{"compound": "(10-11)-oriented Ni2Pt surface", "space_group": "P-3m1", "system": "8.5 Å film", "method": "DFT-PBEsol", "mean distance to the nearest neighbour [Å]": 2.418, "distance between the film's outermost nuclei [Å]": 7.107, "shortest distance between two atoms [Å]": 2.344}
{"compound": "TeSeO6", "space_group": "C2", "system": "sheet, 1 layer", "method": "r2SCAN+D3(BJ)", "mean distance to the nearest neighbour [Å]": 1.834, "height between the outermost atoms [Å]": 2.103, "lattice constant a [Å]": 4.958}
{"compound": "(100)-oriented PtHfGe2 surface", "space_group": "Pmn2_1", "system": "5.7 Å film", "method": "DFT-PBEsol", "mean distance to the nearest neighbour [Å]": 2.591, "distance between the film's outermost nuclei [Å]": 4.440, "shortest distance between two atoms [Å]": 2.403}
{"compound": "CsNa2BO3", "space_group": "Pmmn", "system": "(100) surface, 5.9 Å film", "method": "DFT-PBE", "mean distance to the nearest neighbour [Å]": 1.846, "distance between the film's outermost nuclei [Å]": 5.276, "shortest distance between two atoms [Å]": 1.377}
{"compound": "(10-10)-oriented CoRh surface", "space_group": "R-3m", "system": "4.6 Å film", "method": "DFT-PBE", "mean distance to the nearest neighbour [Å]": 2.462, "distance between the film's outermost nuclei [Å]": 3.432, "shortest distance between two atoms [Å]": 2.413}
{"compound": "1T-HfS2", "system": "atomically thin sheet, 3 layers", "method": "PBE+D3(BJ)", "mean distance to the nearest neighbour [Å]": 2.537, "height between the outermost atoms [Å]": 14.46, "mean spacing of the layers [Å]": 5.773}
{"compound": "(10-10)-oriented AlTa surface", "space_group": "R-3m", "system": "4.2 Å film", "method": "DFT-PBE", "mean distance to the nearest neighbour [Å]": 2.700, "distance between the film's outermost nuclei [Å]": 2.514, "shortest distance between two atoms [Å]": 2.612}
{"compound": "(010)-oriented ordered Sc0.4In0.4Al0.2N surface", "space_group": "Imm2", "system": "9.2 Å film", "method": "DFT-PBE", "mean distance to the nearest neighbour [Å]": 2.184, "distance between the film's outermost nuclei [Å]": 7.078, "shortest distance between two atoms [Å]": 2.037}
{"compound": "(11-20)-oriented Ga2NAs surface", "space_group": "P3m1", "system": "5.4 Å film", "method": "DFT-PBEsol", "mean distance to the nearest neighbour [Å]": 2.034, "distance between the film's outermost nuclei [Å]": 4.519, "shortest distance between two atoms [Å]": 1.864}
{"compound": "(11-20)-oriented NbTaHfC3 surface", "space_group": "P3m1", "system": "8.0 Å film", "method": "DFT-PBEsol", "mean distance to the nearest neighbour [Å]": 2.147, "distance between the film's outermost nuclei [Å]": 6.325, "shortest distance between two atoms [Å]": 2.067}
{"compound": "(110)-oriented half-Heusler NiScSb surface", "system": "10.7 Å film", "method": "DFT-r2SCAN", "mean distance to the nearest neighbour [Å]": 2.552, "distance between the film's outermost nuclei [Å]": 8.873, "shortest distance between two atoms [Å]": 2.423}
{"compound": "CrAsSe4", "space_group": "P2/m", "system": "atomically thin sheet, 1 layer", "method": "rev-vdW-DF2", "mean distance to the nearest neighbour [Å]": 2.493, "height between the outermost atoms [Å]": 3.012, "lattice constant a [Å]": 3.454, "lattice constant b [Å]": 6.406}
{"compound": "(110)-oriented GaPdLi2 surface", "space_group": "F-43m", "system": "10.6 Å film", "method": "DFT-PBEsol", "mean distance to the nearest neighbour [Å]": 2.532, "distance between the film's outermost nuclei [Å]": 9.152, "shortest distance between two atoms [Å]": 2.474}
{"compound": "(11-20)-oriented Al3PAs2 surface", "space_group": "P3m1", "system": "9.9 Å film", "method": "DFT-PBEsol", "mean distance to the nearest neighbour [Å]": 2.395, "distance between the film's outermost nuclei [Å]": 8.512, "shortest distance between two atoms [Å]": 2.322}
{"compound": "TaBaS3", "system": "thin (10-10)-oriented layer, about 12 Å thick, with Te for the outermost S", "method": "DFT-PBE", "mean distance to the nearest neighbour [Å]": 2.675, "height between the outermost atoms [Å]": 11.02, "distance from a replaced site to the nearest atom of the rest of the film [Å]": 2.858}
{"compound": "(110)-oriented ordered CdS0.5Se0.5 surface", "space_group": "P4/mmm", "system": "8.3 Å film", "method": "DFT-PBEsol", "mean distance to the nearest neighbour [Å]": 2.698, "distance between the film's outermost nuclei [Å]": 5.801, "shortest distance between two atoms [Å]": 2.596}